Calculated properties

When a charge-neutral 180° DW in monolayer SnS-type GeS (at -2% strain along the armchair axis with the other axis held, started between two rows, two walls per 6 cells) is calculated with PBEsol (remark: not checked against measurements; the wall may be at a saddle, and functionals differ widely), the wall energy (negative if stripes are preferred) is 42.65 meV/Å and the peak polar displacement between the walls as a share of the uniform layer's is 0.67.
When a charge-neutral 180° DW in monolayer NbOI₂-type NbOF₂ (started between two pairs of chains, two walls per 4 cells) is calculated with PBEsol (remark: not checked against measurements; the wall may be at a saddle, and functionals differ widely), the wall energy (negative if stripes are preferred) is -0.96 meV/Å, the wall width (from the steepest gradient between rows) is 3.0 Å and the peak polar displacement between the walls as a share of the uniform layer's is 1.08.
We ran r2SCAN+rVV10 on an uncharged 180° domain wall in a CuInP2S6-type monolayer of CuAlP2Se6 (started between two rows of mobile ions, two walls per 2 cells) (remark: not checked against measurements; the wall may be at a saddle, and functionals differ widely) and found that its wall energy (negative if stripes are preferred) is -12.13 meV/Å and its peak polar displacement between the walls as a share of the uniform layer's is 1.08.
We ran PBEsol on uncharged 180° DW, SnS-type monolayer PbGeTe₂, top Ge+Te, bottom Pb+Te (started on a row with a lower metal, two walls per 10 cells) (remark: not checked against measurements; the wall may be at a saddle, and functionals differ widely) and found that its wall energy (negative if stripes are preferred) is 27.75 meV/Å, its wall width (from the steepest gradient between rows) is 6.3 Å and its peak polar displacement between the walls as a share of the uniform layer's is 0.99.
We ran r2SCAN+rVV10 on an uncharged 180° domain wall in a CuInP2S6-type monolayer of CuGaP2Se6 (started between two rows of mobile ions, two walls per 4 cells) (remark: not checked against measurements; the wall may be at a saddle, and functionals differ widely) and found that its wall energy (negative if stripes are preferred) is -8.91 meV/Å, its wall width (from the steepest gradient between rows) is 5.4 Å and its peak polar displacement between the walls as a share of the uniform layer's is 1.02.
When an uncharged 180° domain wall in an SnS-type monolayer of Pb2STe (Pb and S above, Pb and Te below) (started on a row with an upper metal, two walls per 6 cells) is calculated with r2SCAN+rVV10 (remark: not checked against measurements; the wall may be at a saddle, and functionals differ widely), the wall energy (negative if stripes are preferred) is 22.50 meV/Å and the peak polar displacement between the walls as a share of the uniform layer's is 1.08.